First-principles data

compound & symmetry & case & method & remark & theoretical bandgap energy [eV] \\
\hline
Cd$_{5}$SSe$_{2}$Te$_{2}$ & R3m & with the lattice vectors of Hg$_{5}$SSe$_{2}$Te$_{2}$ & M05 & - & 1.97 \\
TiRhAg$_{2}$ & I4/mmm & under 3 GPa pressure & DFT (LDA) & - & 0.00 \\
Hf$_{3}$SSe$_{4}$Te & P3m1 & - & rVV10 & - & 0.00 \\
Mo$_{4}$ZnGeC$_{2}$ & P$\bar{6}$m2 & - & TM & - & 0.00 \\
Ge$_{3}$N$_{4}$ & I$\bar{4}$3d & - & GW (G₀W₀@r2SCAN) & - & 3.64 \\
Sc$_{3}$AlN$_{4}$ & I4/mmm & under 10 GPa pressure & HSE12s & - & 1.50 \\
In$_{2}$Al$_{2}$PAs$_{3}$ & P$\bar{4}$m2 & - & PBEsol0 & - & 2.29 \\
MnNiO2 & Cmmm & - & DFT-HSE06 & doubtful & 1.09 \\
Al$_{2}$CO & P$\bar{4}$m2 & - & LC-ωPBE & - & 7.02 \\
Y$_{2}$Ir$_{3}$Cu & R$\bar{3}$m & - & OFR2 & - & 0.00 \\
CdGaAlSeS$_{2}$Te & P1 & with the lattice vectors of MgGaAlSeS$_{2}$Te & HISS & - & 3.06 \\
ScCu$_{4}$ZnAl$_{2}$ & P4/mmm & with the lattice vectors of TiCu$_{4}$ZnAl$_{2}$ & DFT-HSE06 & - & 0.00 \\
AgGaCl$_{4}$ & I$\bar{4}$ & - & HSEsol & - & 4.84 \\
Sr$_{2}$ZnO$_{2}$I$_{2}$ & C2/m & - & DFT-HSE06 & - & 4.36 \\
Hf$_{3}$ZrSn$_{2}$ & P$\bar{4}$m2 & - & DFT-r2SCAN & - & 0.00 \\
Al$_{4}$N$_{2}$PAs & P$\bar{4}$2m & - & DFT-HSE06 & - & 0.00 \\